{"formula": "orthorhombic Cd2OSe", "sg": "Cmc2_1", "case": "(100) surface plane, 7.5 Å film", "xc": "DFT (PBEsol)", "computed direct gap Eg,dir [eV]": 1.306}